Calculated properties

According to DFT-PBEsol, GaSbSe3 (Cc) has a mean Ga-site bond distance (CN = 6) of 2.867 Å.